crystal & system & method & remark & result \\
\hline
clean (0001) surface of ruthenium & reaction Hf(NMe2)4 → Hf(NMe2)3* + NMe2* (Hf(NMe2)4 = tetrakis(dimethylamido)hafnium) at a full inhibitor layer of octylphosphonic acid (bound by OctPO3H2 → PC8H18O3* + ½ H2; 5.7 per nm²), 1.57 nm² periodic slab model & optB88-vdW//r²SCAN+rVV10 & not checked against measurements; a structure isn't fully relaxed; a surface atom is drawn up, over an unknown barrier; from a constrained structure, not a true saddle & E$_{TS}$ − E(separated reactants) 6.22 eV; barrier height measured from the adsorbed state 7.02 eV; ΔE‡ shift of the TS level by the inhibitor (inhibited − uninhibited, best site on each) 8.78 eV \\
clean TiN(100) surface & Mo(CO)6 adsorbed on a full inhibitor layer of hexafluoroacetylacetone (enol) (bound by Hhfac → C5HO2F6* + ½ H2; 2.8 per nm²), 1.78 nm² supercell, gas pressure 10 Pa & transition-state theory on optB88-vdW//r²SCAN+rVV10 & not checked against measurements; its electronic state is in doubt; with estimated vibrations & log10 of the equilibrium fractional coverage of the molecular (non-dissociated) precursor state at 250 °C, ignoring its reactions -8.2 \\
bare Cu(110) & reaction [C6H5N]H* + Hf(NMe2)4 → [C6H5N]Hf(NMe2)3* + HNMe2 (Hf(NMe2)4 = tetrakis(dimethylamido)hafnium) at a full inhibitor layer of aniline (bound by aniline → C6H6N* + ½ H2; 3.7 per nm²), less one molecule per cell,, 1.08 nm² cell & r²SCAN+rVV10 & - & shorter of the two H-N distances involved in the reaction at the transition state 1.18 Å; longer reacting H-N distance at the transition state 1.44 Å; shorter of the two Hf-N distances involved in the reaction at the transition state 2.22 Å; longer reacting Hf-N distance at the transition state 3.95 Å \\
clean (110) surface of tungsten & reaction [C2H5O]* + MoO2Cl2 → Cl* + [C2H5O]MoO2Cl* at a full inhibitor layer of ethanol (bound by EtOH → C2H5O* + ½ H2; 6.7 per nm²), less one molecule per cell,, 1.48 nm² periodic slab model & optB88-vdW//r²SCAN+rVV10 & not checked against measurements; other bonds change too; the reference layer relaxed to a lower form & final-state energy with products adsorbed, relative to reactants at infinite separation -3.83 eV; overall reaction energy, separated reactants to separated products -0.22 eV \\